First-principles data

formula	space group	system	functional	result
Hf₂PtNiSn₂	R3m	(112̄0)-oriented surface, 4.4 Å thin film	GGA-PBEsol	ionization potential 4.24 eV
TiNbO₄	Cmmm	(100)-oriented surface, 9.9 Å thin film	LDA	work function φ 5.14 eV
Ti2NbRu4Al	R-3m	-	AM05	DOS near E_F (about ±0.4 eV) 0.240 states/eV per atom
ordered LuSi₂Ta₀.₅Nb₀.₅O₈	P4̄m2	-	r²SCAN	m_e* 2.12 m_0